{"formula": "Ni2Mo3O8", "sg": "P63mc", "xc": "DFT-HSE06", "calculated smallest direct gap [eV]": 2.89, "theoretical density [g/cc]": 6.30}
{"formula": "Cd3MnFe4Ga4S16", "sg": "P1, #1", "xc": "DFT-HSE06", "calculated smallest direct gap [eV]": 2.43}
{"formula": "cesium metaphosphate", "sg": "Pbcm, #57", "xc": "r2SCAN0", "calculated smallest direct gap [eV]": 7.85, "theoretical density [g/cc]": 3.41, "signed distance to the hull of all other phases (positive above) [meV per atom]": 19}
{"formula": "YTiF7", "sg": "Pmmn", "xc": "DFT-HSE06", "calculated smallest direct gap [eV]": 6.00}
{"formula": "NaCuSn2F10·2H2O", "sg": "P1", "xc": "DFT-HSE06", "calculated smallest direct gap [eV]": 1.97, "calculated band gap with SOC [eV]": 1.82}
{"formula": "Pb3In4O12", "sg": "R3, #146", "xc": "DFT-HSE06", "calculated smallest direct gap [eV]": 1.31}
{"formula": "Ca3AlAs3", "sg": "Pnma", "xc": "DFT-HSE06", "calculated smallest direct gap [eV]": 1.35}
{"formula": "copper(I) borate", "sg": "C2/m, #12", "xc": "r2SCAN+rVV10", "calculated smallest direct gap [eV]": 1.39}
{"formula": "RbLi(NO3)2", "sg": "I-42d", "xc": "DFT-HSE06", "calculated smallest direct gap [eV]": 5.42}
{"formula": "GaSiBO5", "sg": "P21/c, #14", "xc": "r2SCAN+rVV10", "calculated smallest direct gap [eV]": 5.15}
{"formula": "OsNbO4", "sg": "Pca21", "xc": "DFT-r2SCAN", "calculated smallest direct gap [eV]": 0.37}
{"formula": "indium vanadate", "sg": "P-1, #2", "xc": "DFT-r2SCAN", "calculated smallest direct gap [eV]": 2.68}